Formula & Symmetry & Case & Method & Remark & Result \\
\hline
Cd$_{5}$ZnSSe$_{5}$ & #8 & +2.4% strain applied along the [010] axis & PET-OMat-S (machine-learned potential) & - & elastic strain energy 2.288 meV per atom; applied uniaxial stress (σ > 0 for tension) 1.095 GPa \\
Sn$_{3}$PbSe$_{2}$Te$_{2}$ & #139 & (001) plane strained biaxially by -3% & LDA & - & elastic strain energy 28.97 meV per atom; mean in-plane stress σ$_{∥}$ (positive = tensile) -5.707 GPa \\
SnSi$_{2}$Ge$_{3}$ & #156 & (0001) plane strained biaxially by +0.5% & GFN1-xTB (tight binding) & - & elastic strain energy 0.464 meV per atom; mean in-plane stress σ$_{∥}$ (positive = tensile) 0.647 GPa \\
ZnTiO$_{3}$ & #33 & (001) plane strained biaxially by -1.5% & rigid-ion Morse (force field) & doubtful & elastic strain energy 4.675 meV per atom; mean in-plane stress σ$_{∥}$ (positive = tensile) -5.196 GPa \\
NiAgCu$_{4}$Al$_{2}$ & #160 & -1.6% strain applied along the [11-20] axis & PET-OMat-S (machine-learned potential) & - & elastic strain energy 0.306 meV per atom; applied uniaxial stress (σ > 0 for tension) -0.297 GPa \\
TiSn$_{3}$S$_{4}$Se$_{4}$ & #8 & -3% strain applied along the [100] axis & PET-OMAD-S (machine-learned potential) & - & elastic strain energy 4.312 meV per atom; applied uniaxial stress (σ > 0 for tension) -1.945 GPa \\
Cd5S2Se2Te & I-4m2 & +1.5% biaxial strain in the (100) plane & PBEsol & - & elastic strain energy 2.767 meV per atom; mean in-plane stress σ$_{∥}$ (positive = tensile) 1.195 GPa \\
BaCaCr$_{2}$O$_{6}$ & #123 & (001) plane strained biaxially by -1% & MACE-MPA-0 (machine-learned potential) & not the ground state & elastic strain energy 1.761 meV per atom; mean in-plane stress σ$_{∥}$ (positive = tensile) -2.358 GPa \\
rock salt LiCl & - & +2% strain applied along the [111] axis & r²SCAN & - & elastic strain energy 0.918 meV per atom; applied uniaxial stress (σ > 0 for tension) 1.281 GPa \\
Hg$_{2}$SSe & #156 & +3% biaxial strain in (0001), no Poisson relaxation & SevenNet-0 (machine-learned potential) & - & elastic strain energy 14.84 meV per atom; mean in-plane stress σ$_{∥}$ (positive = tensile) 2.547 GPa \\
GaS & - & 2D sheet, ε$_{yy}$ = +1.5%, other strain components zero, y in-plane and ⊥ shortest lattice vector & PBEsol & - & elastic strain energy 1.412 meV per atom; σ$_{2D}$ (uniaxial, tensile positive) 1.287 N/m \\
RuCo$_{4}$Ni$_{2}$ & #8 & (010) plane strained biaxially by +1.6% & PET-OMat-S (machine-learned potential) & - & elastic strain energy 6.554 meV per atom; mean in-plane stress σ$_{∥}$ (positive = tensile) 5.719 GPa \\
Ge$_{2}$BiSbSe$_{5}$ & #160 & (0001) plane strained biaxially by +1% & rev-vdW-DF2 & - & elastic strain energy 1.135 meV per atom; mean in-plane stress σ$_{∥}$ (positive = tensile) 0.821 GPa \\
SiH & #164 & -3% biaxial strain in (0001), no Poisson relaxation & r2SCAN+D3(BJ) & - & elastic strain energy 15.14 meV per atom; mean in-plane stress σ$_{∥}$ (positive = tensile) -5.210 GPa \\
In$_{2}$Ga$_{3}$N$_{5}$ & #160 & (0001) plane strained biaxially by +2% & PBEsol & - & elastic strain energy 10.16 meV per atom; mean in-plane stress σ$_{∥}$ (positive = tensile) 6.165 GPa \\
W$_{2}$MoS$_{5}$Se & - & 2D sheet, +0.5% uniaxial strain along the shortest lattice vector & CHGNet 0.3.0 (machine-learned potential) & - & elastic strain energy 0.160 meV per atom; σ$_{2D}$ (uniaxial, tensile positive) 0.343 N/m \\